Calculated properties

Calculations on the reaction Pt(acac)2(g) + 2 AlH3(N(CH3)3)(g) → Pt(s) + 2 AlH2(acac)(g) + 2 N(CH3)3(g) + H2(g) (acac: acetylacetonate) with rev-vdW-DF2 (remark: this method missed its lab check, putting depositions too far uphill) yield a reaction energy without zero-point or thermal corrections of -3.75 eV, a free energy of reaction, ΔG_r, at 200 °C and a partial pressure of 1 bar for each gas of -5.30 eV, a free energy of reaction, ΔG_r, at 300 °C and a partial pressure of 1 bar for each gas of -5.59 eV and a free energy of reaction, ΔG_r, at 400 °C and a partial pressure of 1 bar for each gas of -5.88 eV.
Calculations on the transition state for the gas-phase protolysis reaction Mo(OH)Cl4 + H2O → Mo(OH)2Cl3 + HCl (along the doublet reaction coordinate) with ωB97X-D3(BJ) yield a breaking Mo–Cl bond length of 2.77 Å, a breaking-bond Mo-Cl MBO of 0.45, a breaking H–O bond length of 1.40 Å, a breaking-bond H-O MBO of 0.25, an interatomic distance R(Mo-O) of the incipient bond of 1.98 Å and a Mayer bond order of the developing molybdenum–oxygen bond of 0.82.
With BEEF-vdW on rev-vdW-DF2 geometries, we obtain for an ordered monolayer of the phosphonic acid C10H6F17O3P (R-PO(OH)2 → RPO3H* + ½ H2, R = 1H,1H,2H,2H-perfluorodecyl) on bare (110)-oriented copper surface (molecular coverage 2.79 nm⁻², 1 per periodic cell) (remark: not checked against measurements) a substrate workfunction (WF) before SAM deposition of 4.65 eV.
With r2SCAN, we obtain for Ni migration by the interstitial mechanism in Ta4N5 (I4/m) (remark: not checked against measurements) a migration energy along [001] of 4.83 eV, an upper bound on the barrier to 3D long-range migration, E_m of 4.86 eV and a dissolution energy of Ni at the rate-limiting saddle point (reference: bulk nickel) of 7.01 eV.